{"compound": "Na4Ba2SrCaBi4", "space_group": "C2/m, no. 12", "method": "r²SCAN", "volume [Å³ per atom]": 34.1}
{"compound": "NaAs3O4I2", "space_group": "Amm2, no. 38", "system": "at 8 GPa", "method": "PBEsol", "hole mass (harmonic mean over directions) [m_e]": 0.579}
{"compound": "AuCu2InSn4", "space_group": "P-3m1", "method": "AM05", "density of states within about 0.2 eV of the Fermi level [states/eV per atom]": 0.440}
{"compound": "Na2InH5", "space_group": "P4/mmm, no. 123", "method": "PET-OMAD-S (machine-learned potential)", "remark": "without LO-TO splitting", "highest zone-center phonon [cm⁻¹]": 1650}
{"compound": "Mg3HgSSe3", "space_group": "Pm, no. 6", "method": "HSE06", "mean distance from the Mg site to its 4 nearest neighbours [Å]": 2.550}
{"compound": "pyrite PtN2", "system": "+0.5% uniaxial strain along [001]", "method": "HSE06", "electron effective mass [electron masses]": 0.64}
{"compound": "AgAlGeS4", "space_group": "C2, no. 5", "method": "r²SCAN", "electron effective mass [electron masses]": 0.97}
{"compound": "MgMoMn2B4", "space_group": "Pmmm, no. 47", "method": "SevenNet-l3i5 (machine-learned potential)", "remark": "without LO-TO splitting", "highest zone-center phonon [cm⁻¹]": 787}
{"compound": "scheelite-type SrMoO4", "system": "at 4 GPa", "method": "GLLB-SC", "remark": "doubtful", "hole mass (harmonic mean over directions) [m_e]": 3.153}
{"compound": "V2Co3Cu", "space_group": "Amm2", "method": "SOGGA11", "magnetic moment [μB per atom]": 0.19}
{"compound": "Sr3HfTiMnO9", "space_group": "P3m1, no. 156", "method": "MACE-MPA-0 (machine-learned potential)", "volume [Å³ per atom]": 12.6}
{"compound": "KAl2TaO6", "space_group": "R-3", "method": "MACE-MPA-0 (machine-learned potential)", "remark": "without LO-TO splitting", "highest zone-center phonon [cm⁻¹]": 866}
{"compound": "Hf4CP", "space_group": "I41md, no. 109", "method": "HSE06", "computed band gap [eV]": 0.00}
{"compound": "SiSn", "space_group": "I-4, no. 82", "method": "PBEsol", "bulk modulus [GPa]": 63}
{"compound": "PdSiSe3", "space_group": "C2/m", "system": "-2% uniaxial strain along [100]", "method": "HSE06", "computed band gap [eV]": 1.81}
{"compound": "Ti2Nb5", "space_group": "C2/m, no. 12", "method": "MACE-MPA-0 (machine-learned potential)", "lowest optical phonon at the zone centre (negative if imaginary) [cm⁻¹]": 86.09}